## isolated slab with 6 metal-atom layers built from bulk P21/c HfO₂ in the (010) orientation, after adsorption of 1 NH₃ per 26 Å² on each of the two surfaces
r2SCAN on r2SCAN+rVV10 geometries results
remark: not checked against measurements
surface energy (mean of both faces, relative to the crystal and free NH3 at 0 K): 1.1 J/m²
energy relative to the bulk monoclinic (P21/c) phase and free NH3 at 0 K: 293.7 meV per cation
energy change from the bare film (per NH3 taken up, negative if favorable): -0.809 eV

## freestanding (001)-oriented tetragonal ZrO₂ (P42/nmc) thin film with a thickness of 6 cation layers, orientation given for a 3.6 × 3.6 × 5.2 Å bulk cell, each surface with 2 NH in place of 2 O per 26 Å²
one-shot HSE06 on r2SCAN+rVV10 orbitals and geometries results
remark: not checked against measurements
surface energy (mean of both faces, relative to the crystal and free NH3 and H2O at 0 K): 2.6 J/m²
energy relative to the bulk monoclinic (P21/c) phase and free NH3 and H2O at 0 K: 797.9 meV per cation
energy of the crystal that it was cut from relative to the bulk monoclinic (P21/c) phase: 96.6 meV per cation
energy change from the bare film (per O replaced by NH, taking up NH3 and giving off H2O, negative if favorable): 1.080 eV